Calculated properties

| compound | symmetry | case | method | remark | result | expt. |
|---|---|---|---|---|---|---|
| PtTe2 | P-3m1 | +3% uniaxial strain along [0001] | rev-vdW-DF2 | - | density of states N(E) averaged over approximately E_F ± 0.2 eV 0.438 states/eV per atom; average band velocity magnitude at E_F 5.434 10⁵ m/s; E_strained − E_unstrained 2.443 meV/atom; longitudinal stress in uniaxial tension (+) or compression (−) 1.019 GPa | - |
| SnInAu₂ | P4/mmm | - | PBE | - | theoretical energy band gap 0.00 eV | - |
| InPt₅P | P4/mmm | - | PBEsol | - | unit-cell edge length a 3.950 angstrom; cell parameter along the c axis 6.978 angstrom; theoretical density 17.10 g/cm³; average distance from each atom to its closest neighbor 2.535 angstrom; shortest In–neighbor distance in the first coordination shell 2.793 angstrom; maximum first-shell In–neighbour separation r_max 2.862 angstrom | a = 3.93, c = 6.95 Å (tetragonal) |
| ZrTa7Si8 | Pmmm | - | rSCAN | - | theoretical energy band gap 0.00 eV | - |
| SnPtCdLi | F4̄3m | - | PBEsol | - | unit-cell edge length a 6.508 angstrom; theoretical density 10.44 g/cm³; average distance from each atom to its closest neighbor 2.818 angstrom | - |
| ZrAl₂Ba₃O₈ | Cm | - | SevenNet-0 (machine-learned potential) | - | lowest optical-branch frequency at the BZ center (negative for an imaginary mode) -48.65 cm-1 | - |
| NiIr₁₁ | P6̄m2 | - | GFN1-xTB (tight binding) | - | atomic volume 15.2 A^3/atom | - |
| Al2PBi | R-3m | - | revPBE+D3(BJ) | without LO-TO splitting | highest Γ-point phonon frequency 317 cm-1 | - |